{"formula": "amorphous Al2O3 surface with 7.2 OH groups per nm²", "case": "band of the O-H stretch of hydrogen-bonded OH bonded to three Al (one mode per cell) at the reacting site before the step O-H* + HfCl4 → O-HfCl3* + HCl, supercell cross-section 1.1 nm²", "xc": "PBEsol", "remark": "one small patch, and a learned potential made the glass; other bonds also changed, which the equation doesn't show", "average length of the bonds undergoing the stretching vibration [Å]": 1.112}
{"formula": "interstitial H in amorphous InGaZnO4 of low density (5.24 g/cm³)", "case": "168-atom sample no. 8, Fermi level at the conduction band minimum, against ½H2", "xc": "HISS", "remark": "a learned potential made the glass; the activation energy is too high, to judge by measurements", "formation plus migration energy for long-range diffusion, from the lowest-energy site, charge state +1 [eV]": 0.88}
{"formula": "AlN(0001) surface with three F atoms per four surface Al atoms", "case": "surface F atom (bonded to Al; 0.1 Å below the adsorbate-free surface's top heavy atom; one of 7 alike) beside intact adsorbed SiH2Cl2, θ = 1.00 nm⁻²", "xc": "PBEsol ΔSCF on r2SCAN+rVV10 geometries", "remark": "its lab check passed, but had no case like this; the slab has an unscreened polarization field; the slab's own field lowers the top's lines by roughly 0.55 eV against the substrate's; at best metastable, as a reacted form is lower; a bond of the surface opens", "F 1s binding energy (referenced to the vacuum level of the adsorbate-free surface, calibrated to one measured line) [eV]": 690.06}
{"formula": "diamond-cubic Ge", "case": "substitutional Cd atom, at the measured lattice, charge -1, spin 1/2, about Cs symmetry, nucleus: Ge with 3 Ge at 2.42 to 2.43 Å and 1 Cd at 2.51 Å, 4.15 Å from the atom with the most spin", "xc": "HSE06", "remark": "probably depends on the cell's size; sensitive to the k-mesh; rough, as it's sensitive to the k-mesh; the isotropic part lacks core polarization", "isotropic component of the germanium-73 hyperfine tensor [MHz]": 3.76, "b(⁷³Ge) (hyperfine tensor with A∥ = a + 2b) [MHz]": -0.28}
{"formula": "the aqueous cleavage of the Si-O bond of Si(OH)F2-OSiH3 (a cluster model of SiO2) by OH⁻", "case": "no further explicit waters, etchant at 1 mol/L, associative path", "xc": "ωB97M-V/SMD//B3LYP-D4", "remark": "this method missed its lab check; with so few waters the barrier may be far off", "ΔG‡ component at 25 °C from the electronic energy in vacuum [kJ/mol]": 46.0, "continuum solvation term of the activation Gibbs energy ΔG‡ at 25 °C [kJ/mol]": 19.7, "ΔZPE term of the free-energy barrier ΔG‡ at 25 °C [kJ/mol]": -2.9, "thermal enthalpy contribution to the Gibbs free energy of activation at 25 °C [kJ/mol]": -4.3, "ΔG‡ − ΔH‡ at 25 °C (entropic term, −TΔS‡) [kJ/mol]": 11.8}
{"formula": "a-InGaZnO (In:Ga:Zn = 4:1:1)", "case": "O atom (bonded to 1 In, 1 Ga and 2 Zn; to 1 In, 1 Ga and 1 Zn without the defect; 3.07 Å from the defect) at interstitial H (charge -1; as a hydroxyl; nearest metals Zn at 2.4 Å, In at 2.6 Å, In at 2.7 Å, In at 3.0 Å and In at 3.3 Å)", "xc": "HSE06 on r2SCAN geometries", "remark": "such values missed their lab check; a learned potential made the glass; metals trap two of the electrons, and in HSE06 such forms are almost never as stable as charge +1; includes a lasting rearrangement of the glass", "¹⁷O quadrupole coupling C_Q (eQV_zz/h) [MHz]": -3.03}
{"formula": "HNMe2 adsorbed on GaN(0001), with H on three in four of the top Ga atoms", "case": "coverage 0.95 per nm², intact", "xc": "r2SCAN+rVV10", "remark": "the slab has an unscreened polarization field; a bond of the surface opens", "surface deformation energy [eV]": 0.58, "energy cost of distorting the adsorbate from its free geometry to its adsorbed geometry [eV]": 0.08, "E_int between the deformed adsorbate and surface [eV]": -2.50, "nonlocal dispersion contribution to the adsorption energy [eV]": -0.35}
{"formula": "α-cristobalite SiO2(101) with 4.9 Cl per nm²", "case": "etch step (*O)3SiCl + HF(g) + H2O(g) → (*O)2SiClF + *OH + H2O(g) (HF breaking the Si-O back bond, with H2O as the proton's relay), 1.63 nm² cell", "xc": "r2SCAN+rVV10", "remark": "so low a frequency is only rough", "lower bound on the imaginary frequency of the transition state [cm^-1]": 36}
{"formula": "Si(100)-(2×1):Cl with Cl–Si–Si–Cl dimers", "case": "C atom (in C4H12O4Ti; bonded to 3 H and O; one of 4 alike) of reacted Ti(OMe)4 (turned into C4H12ClO4Ti (with Cl from the slab, on Si)), θ = 0.85 nm⁻²", "xc": "r2SCAN ΔSCF on r2SCAN+rVV10 geometries", "remark": "its lab check passed, but had no case like this; other products may be lower", "C 1s binding energy (referenced to the vacuum level of the adsorbate-free surface, calibrated to one measured line) [eV]": 291.86}
{"formula": "inward migration of P at the ScSi(010) surface with Sc termination", "case": "axes c < a < b, 1.7 P atoms/nm², from its most stable site on the surface to that 2.15 to 4.3 Å deep", "xc": "rev-vdW-DF2 + harmonic transition-state theory", "remark": "not checked against measurements; run without spin, though it may be magnetic; the saddle leads to a state with a displaced host atom", "log₁₀[k(200 °C)/s⁻¹]": -28.1, "log₁₀[k(300 °C)/s⁻¹]": -21.0, "log₁₀[k(400 °C)/s⁻¹]": -16.1}
{"formula": "the reaction HCOOH* → HCOO* + H* on Ru(10-15) precovered with 1.2 chd per nm²", "case": "1.69 nm² cell, chd: 1,3-cyclohexadiene", "xc": "rev-vdW-DF2", "remark": "this method missed its lab check on clean surfaces' barriers", "transition-state energy relative to the adsorbed reactant [eV]": 0.32, "reverse activation energy relative to the separately adsorbed products [eV]": 1.59}
{"formula": "AlAs", "sg": "#216", "case": "[100] tensile test at a constant confining pressure of 8 GPa, other stresses relaxed, stress and strain measured from the hydrostatically compressed state", "xc": "r²SCAN", "bond distance r_Al–As (bond with the largest elongation, ε_tensile = 12.5%) [Å]": 2.430, "bond distance r_Al–As (bond with the largest elongation, ε_tensile = 15%) [Å]": 2.443, "bond distance r_Al–As (bond with the largest elongation, ε_tensile = 17.5%) [Å]": 2.458, "bond distance r_Al–As (bond with the largest elongation, ε_tensile = 20%) [Å]": 2.474}
{"formula": "bare Co(0001) slab", "case": "W atom (in F4W; bonded to 4 F, and to Co of the surface) of the adsorbed product of the step WF5* → WF4* + F* (earlier: WF6 dissociates at its bond to F), θ = 1.19 nm⁻²", "xc": "RPBE ΔSCF on r2SCAN+rVV10 geometries", "remark": "not checked against measurements; the product may have lower forms; less sure for a transition metal in a compound", "EB(W 4f7/2) + Φ(adsorbate-free surface) − EB(W 4f7/2 of W bonded to 6 F in gas-phase WF6) [eV]": -6.87}
{"formula": "Mo at the [1-10]-tilt Σ3 (112) coherent twin boundary in body-centered cubic W", "case": "W-site substitution, solute areal density 1.36 nm⁻²", "xc": "LAK + Landauer transport", "remark": "the same calculation in r2SCAN missed its lab check on pure metals' clean boundaries; may not be converged", "solute contribution to the specific grain boundary resistance [fΩ m²]": -0.020, "specific resistance [fΩ m²]": 1.09, "average reflection probability R [%]": 44.3, "area-normalised Landauer conductance, G/A [×10¹⁵ S/m²]": 0.4072}
{"formula": "aqueous reaction Sc(OH)2(H2O)-OSi(OH)3 + F⁻ (Sc–O cleavage, Sc silicate cluster model)", "case": "with 3 extra explicit water molecules and 1 M etchant, route where the new group first attaches to the metal", "xc": "LC-ωPBE-D3(BJ)/SMD//B3LYP-D4", "remark": "this method missed its lab check; includes the metal's uptake of water; the metal may hold too few waters; forms with a further bridge, which can be much lower, were left out", "ΔG of the product complex vs. separated reactants (25 °C) [kJ/mol]": -35.8}
{"formula": "MgO", "sg": "#225", "case": "Ti incorporated on the Mg sublattice paired with B incorporated on the Mg sublattice, charge +3, atom: Ti with 6 O at 1.92 to 2.08 Å, part of the defect", "xc": "HSE06 ΔSCF on r2SCAN geometries", "remark": "such values missed their lab check, which had only other elements", "Ti 2p core-level shift with respect to Ti_Mg in the +2 charge state [eV]": 0.05}
{"formula": "bare Cu2O(111)", "case": "etch step Cl2(g) → 2 Cl (each on 1 Cu), with the surface's Cu-Cu formed, and Cu-Cu and Cu-Cu parted (Cl2 breaking its Cl-Cl bond), 1.24 nm² cell", "xc": "r2SCAN+rVV10", "remark": "the surface is metastable, as it has a lower form", "highest occupied level of the slab relative to the vacuum level before reaction [eV]": -5.20, "lowest unoccupied orbital energy of the initial slab on the absolute vacuum scale [eV]": -4.31, "change in the slab's outward dipole per simulation cell from the unreacted surface to the products before desorption [e Å]": -0.64}
{"formula": "amorphous GaZnO_x (Ga/Zn = 5/1)", "case": "O atom (neighbours Ga at 1.84 Å (which has 4 O), Zn at 1.87 Å (4 O), Ga at 1.91 Å (3 O); 2.93 Å from the defect) at an O vacancy holding one H (charge 0; as H on metal; the missing O was bonded to 3 Ga; nearest metals Ga at 2.0 Å, Ga at 2.0 Å, Ga at 2.1 Å, Ga at 3.2 Å and Ga at 3.4 Å)", "xc": "HSE06 on r2SCAN geometries", "remark": "not checked against measurements; a learned potential made the glass; it may ionize in a larger cell; this form is never the stable one in HSE06", "A_iso(¹⁷O) [MHz]": -161, "smallest-magnitude principal value of the ¹⁷O hyperfine tensor [MHz]": -153, "intermediate-magnitude principal component of the oxygen-17 hyperfine interaction [MHz]": -154, "largest-magnitude ¹⁷O A-tensor principal component [MHz]": -177}
{"formula": "rearranged F,NH-containing a-Si3N4 surface after adsorption of 6.9 HF molecules per nm²", "case": "removal of one surface atom as NH3(g), 1.16 nm^2 surface supercell", "xc": "HSE06//r2SCAN+rVV10", "remark": "not checked against measurements; a rebuilt layer, which a real surface needn't reach; an upper bound; one patch of a glass that a learned potential made", "energy cost of removal at the easiest site found, with any ligands abstracted from the surface [eV]": 0.34}
{"formula": "cubic In2O3", "case": "Co incorporated on the In sublattice, S6-symmetry In site, charge +1, N↑ − N↓ = 1, free carriers not scattering phonons, 1e20 cm⁻³ defects", "xc": "PBEsol (partly with r2SCAN force constants) + T-matrix and Boltzmann transport", "remark": "the same calculation in r2SCAN missed its lab check on dopants that give free carriers; the defect's scattering is probably a little low; leaves out scattering by the defect's spin or reorientation; the change in the bonds probably reaches beyond the atoms calculated; sensitive to a small gap between the defect's levels", "mean defect-induced phonon scattering rate at 0.5 THz [ns⁻¹]": 0.011, "mean defect-induced phonon scattering rate at 1 THz [ns⁻¹]": 0.17, "mean defect-induced phonon scattering rate at 1.5 THz [ns⁻¹]": 0.91, "mean defect-induced phonon scattering rate at 2 THz [ns⁻¹]": 3.4, "mean defect-induced phonon scattering rate at 3 THz [ns⁻¹]": 33, "mean defect-induced phonon scattering rate at 4 THz [ns⁻¹]": 62}
{"formula": "M-phase (P21/c) Hf0.5Zr0.5O2 (001) film with 6 layers of metal ions and vacuum on both sides", "case": "2×1 lateral cell, Hf and Zr alternating plane by plane, bare surfaces, 2 Sm on Hf sites and 1 O vacancy per 53 Å² cell, dopants in the second cation layer in from the face with the lower vacuum level before doping", "xc": "r2SCAN+rVV10", "remark": "not checked against measurements", "average bond-vector distortion on doping, cation layer 1 counted from the higher-vacuum-level face of the undoped film [Å]": 0.05, "average bond-vector distortion on doping, cation layer 2 counted from the higher-vacuum-level face of the undoped film [Å]": 0.06, "average bond-vector distortion on doping, cation layer 3 counted from the higher-vacuum-level face of the undoped film [Å]": 0.10, "average bond-vector distortion on doping, cation layer 4 counted from the higher-vacuum-level face of the undoped film [Å]": 0.24, "average bond-vector distortion on doping, cation layer 5 counted from the higher-vacuum-level face of the undoped film [Å]": 0.71, "average bond-vector distortion on doping, cation layer 6 counted from the higher-vacuum-level face of the undoped film [Å]": 0.59}
{"formula": "hexagonal SiC (4H, P6₃mc) with 3.0×10²¹ Pb atoms/cm³ occupying 6.25% of the Si positions", "case": "charge-neutral periodic doping, hexagonal site bonded to 4 carbon atoms, cell fixed to the undoped r2SCAN lattice, dopant site symmetry 3m, no spin-orbit interaction", "xc": "HSE06 on r2SCAN geometries", "remark": "not checked against measurements; another form is close in energy, and other methods may prefer it; the valence band edge is ill-defined", "shift of the lowest VBM sublevel (doped − undoped) [eV]": -0.374, "spectral weight w of the lowest-lying state split from the VB edge [%]": 42, "doping-induced shift of the second-lowest sublevel of the split valence band edge [eV]": 0.330, "spectral weight of the second-lowest sublevel of the split valence band edge [%]": 49}
{"formula": "clean (110) surface of InSb", "case": "reaction Ga(C2H5)3(g) → Ga(C2H5)2* + C2H5* (dissociative adsorption; Ga(C2H5)2 goes to the Sb atom and C2H5 to the In atom) at two bonded surface atoms (bare In and bare Sb), periodic surface cell, 1.80 nm²", "xc": "r2SCAN+rVV10", "remark": "this method missed its lab check on barriers", "activation barrier relative to the adsorbed state [eV]": 0.26, "ETS relative to separated reactants [eV]": -0.66, "reverse barrier [eV]": 0.37, "effective energy barrier (largest climb from any state to any later state on the path) [eV]": 0.26}
{"formula": "beta-Ga2O3", "case": "O vacancy, fourfold-coordinated O site, +2 charge state", "xc": "PBEsol (partly with r2SCAN force constants) + T-matrix", "remark": "not checked against measurements; the defect's scattering is probably a little low; a charged defect's resonance can depend on the cell's size; a lower structure may have been missed; this charge state may not be the stable one", "f_res,min from the phonon scattering phase shifts, sharp or broad resonance [THz]": 3.1}